DFT results

Q: What does r2SCAN+D3(BJ)-ATM give for Fr$_2$Li$_3$IBr$_4$ (space group Cm)?
A: The mixing enthalpy with respect to C2/m Fr$_2$Li$_3$I$_5$ and C2/m Fr$_2$Li$_3$Br$_5$ is 2.747 meV per atom.

Task: estimate the r2SCAN meta-GGA result for Fr$_2$Li$_3$I$_2$Br$_3$ (space group C2/m) (remark: doubtful: the cell and its end members may not have kept one structure).
Answer: mixing enthalpy with respect to C2/m Fr$_2$Li$_3$I$_5$ and C2/m Fr$_2$Li$_3$Br$_5$ 2.461 meV per atom